SnMgSr (Pnma, no. 62) | r2SCAN+rVV10 | crystallographic density D_x: 4.37 g/cc | formation energy with respect to competing phases: -76 meV atom⁻¹ | crystal binding energy relative to isolated atoms: 3.09 eV atom⁻¹ | Fermi-level density of states: 0.02 per eV per atom
SnTe (R3m, no. 160) | r2SCAN+rVV10 | crystallographic density D_x: 6.40 g/cc | formation energy with respect to competing phases: -40 meV atom⁻¹ | crystal binding energy relative to isolated atoms: 3.27 eV atom⁻¹; vs experiment: SnTe (Fm-3m): density 6.45 g/cm³ (298 K), cohesive energy 568 kJ/mol (heats of formation)
Al2Pd (Fm-3m, no. 225) | DFT-r2SCAN | crystallographic density D_x: 5.18 g/cc | formation energy with respect to competing phases: 39 meV atom⁻¹ | crystal binding energy relative to isolated atoms: 4.39 eV atom⁻¹ | Fermi-level density of states: 0.37 per eV per atom
LiBF4 (I41/a, no. 88) | DFT-r2SCAN | crystallographic density D_x: 2.42 g/cc | formation energy with respect to competing phases: 39 meV atom⁻¹ | crystal binding energy relative to isolated atoms: 5.02 eV atom⁻¹; vs experiment: LiBF4 (orthorhombic): density 1.967 g/cm³
W2NbHSe6 (Cm, no. 8) | optB86b-vdW | crystallographic density D_x: 8.10 g/cc | formation energy with respect to competing phases: 25 meV atom⁻¹
Hg17Ba2 (R-3m, no. 166), non-spin-polarized | DFT-r2SCAN | crystallographic density D_x: 11.49 g/cc | crystal binding energy relative to isolated atoms: 0.86 eV atom⁻¹ | Fermi-level density of states: 0.384 per eV per atom
LiSiC (P-3m1, no. 164) | r2SCAN+rVV10 | crystallographic density D_x: 2.10 g/cc | formation energy with respect to competing phases: 118 meV atom⁻¹ | crystal binding energy relative to isolated atoms: 4.87 eV atom⁻¹ | Fermi-level density of states: 0.03 per eV per atom
Al6Li5H2F2 (R-3m, no. 166) | r2SCAN+rVV10 | crystallographic density D_x: 2.23 g/cc | formation energy with respect to competing phases: 41 meV atom⁻¹ | crystal binding energy relative to isolated atoms: 3.43 eV atom⁻¹ | Fermi-level density of states: 0.15 per eV per atom
TaInK2Se4 (I-42m, no. 121) | r2SCAN+rVV10 | crystallographic density D_x: 4.70 g/cc | formation energy with respect to competing phases: 89 meV atom⁻¹ | crystal binding energy relative to isolated atoms: 4.01 eV atom⁻¹
Mo2AsTeSe3 (P-3m1, no. 164) | r2SCAN+D4 | crystallographic density D_x: 6.61 g/cc | formation energy with respect to competing phases: 33 meV atom⁻¹
AlInRb2F6 (Fm-3m, no. 225) | r2SCAN+rVV10 | crystallographic density D_x: 4.21 g/cc | formation energy with respect to competing phases: 59 meV atom⁻¹ | crystal binding energy relative to isolated atoms: 4.51 eV atom⁻¹
Na8PdBi7Sb2 (Pm) | DFT-r2SCAN | crystallographic density D_x: 6.75 g/cc | formation energy with respect to competing phases: 23 meV atom⁻¹ | crystal binding energy relative to isolated atoms: 2.25 eV atom⁻¹ | Fermi-level density of states: 0.32 per eV per atom
ScTcB2 (I41md) | DFT-r2SCAN | crystallographic density D_x: 6.25 g/cc | formation energy with respect to competing phases: 53 meV atom⁻¹ | crystal binding energy relative to isolated atoms: 6.36 eV atom⁻¹
Pb3GeTe4 (R3m) | r2SCAN+rVV10 | crystallographic density D_x: 7.49 g/cc | formation energy with respect to competing phases: 23 meV atom⁻¹ | crystal binding energy relative to isolated atoms: 3.28 eV atom⁻¹
YHg (Pm-3m) | DFT-r2SCAN | crystallographic density D_x: 9.45 g/cc | formation energy with respect to competing phases: -50 meV atom⁻¹ | crystal binding energy relative to isolated atoms: 2.88 eV atom⁻¹ | Fermi-level density of states: 0.67 per eV per atom
Sc2OSI2 (P21/m, no. 11) | vdW-DF-cx | crystallographic density D_x: 4.26 g/cc | formation energy with respect to competing phases: 55 meV atom⁻¹
cubic GeTe | rev-vdW-DF2 | crystallographic density D_x: 6.21 g/cc | formation energy with respect to competing phases: 16 meV atom⁻¹; vs experiment: density 6.19 g/cm³ (β, cubic)
Ti3ZnN2 (P-3m1, no. 164) | DFT-r2SCAN | crystallographic density D_x: 5.57 g/cc | formation energy with respect to competing phases: 45 meV atom⁻¹ | crystal binding energy relative to isolated atoms: 5.59 eV atom⁻¹ | Fermi-level density of states: 0.42 per eV per atom
SnHf2B3 (P-6m2, no. 187) | DFT-r2SCAN | crystallographic density D_x: 10.70 g/cc | formation energy with respect to competing phases: 40 meV atom⁻¹ | crystal binding energy relative to isolated atoms: 6.59 eV atom⁻¹ | Fermi-level density of states: 0.11 per eV per atom
InTe (C2/m, no. 12) | r2SCAN+rVV10 | crystallographic density D_x: 5.49 g/cc | crystal binding energy relative to isolated atoms: 2.96 eV atom⁻¹; vs experiment: InTe (I4/mcm): density 6.29 g/cm³ (298 K)
TaBa2O3N (Immm, no. 71) | r2SCAN+rVV10 | crystallographic density D_x: 7.66 g/cc | formation energy with respect to competing phases: 41 meV atom⁻¹ | crystal binding energy relative to isolated atoms: 6.51 eV atom⁻¹
CuNbTi5Ge (Pmm2, no. 25) | DFT-r2SCAN | crystallographic density D_x: 6.14 g/cc | crystal binding energy relative to isolated atoms: 4.95 eV atom⁻¹ | Fermi-level density of states: 0.79 per eV per atom
La3Ge2Br2Cl (C2/m, no. 12), non-spin-polarized | r2SCAN+rVV10 | crystallographic density D_x: 5.38 g/cc | crystal binding energy relative to isolated atoms: 4.87 eV atom⁻¹ | Fermi-level density of states: 0.306 per eV per atom
BiPa (R-3m, no. 166) | DFT-r2SCAN | crystallographic density D_x: 11.36 g/cc | formation energy with respect to competing phases: 46 meV atom⁻¹ | crystal binding energy relative to isolated atoms: 4.58 eV atom⁻¹ | Fermi-level density of states: 0.19 per eV per atom
PtLi2H2 (I4/mmm, no. 139) | r2SCAN+D4 | crystallographic density D_x: 7.25 g/cc | formation energy with respect to competing phases: -30 meV atom⁻¹ | Fermi-level density of states: 0.10 per eV per atom
tetragonal zircon BiVO4 (I41/amd) | r2SCAN+D4 | crystallographic density D_x: 6.31 g/cc | formation energy with respect to competing phases: 11 meV atom⁻¹; vs experiment: density 6.25 g/cm³ (dreyerite, X-ray)
TaRbAs2 (I-42d, no. 122) | DFT-r2SCAN | crystallographic density D_x: 4.85 g/cc | formation energy with respect to competing phases: 261 meV atom⁻¹ | crystal binding energy relative to isolated atoms: 3.95 eV atom⁻¹
Ba9Ca3La4Sb12 (R3) | r2SCAN+rVV10 | crystallographic density D_x: 5.43 g/cc | crystal binding energy relative to isolated atoms: 4.11 eV atom⁻¹
V2ZnO6 (R3, no. 146) | DFT-r2SCAN | crystallographic density D_x: 4.49 g/cc | formation energy with respect to competing phases: 94 meV atom⁻¹ | crystal binding energy relative to isolated atoms: 5.34 eV atom⁻¹; vs experiment: V2ZnO6 (C2): density 4350 kg/m³
Be2Pt (Fm-3m, no. 225) | DFT-HSE06 | crystallographic density D_x: 9.36 g/cc
AcSr2N2 (P-3m1, no. 164) | r2SCAN+rVV10 | crystallographic density D_x: 5.45 g/cc | formation energy with respect to competing phases: 5 meV atom⁻¹ | crystal binding energy relative to isolated atoms: 4.43 eV atom⁻¹ | Fermi-level density of states: 0.18 per eV per atom
MgP4 (P21/c) | r2SCAN+rVV10 | crystallographic density D_x: 2.52 g/cc | formation energy with respect to competing phases: -111 meV atom⁻¹ | crystal binding energy relative to isolated atoms: 3.60 eV atom⁻¹; vs experiment: density 2.56 g/cm³ (CdP4 type, powder, directly measured density)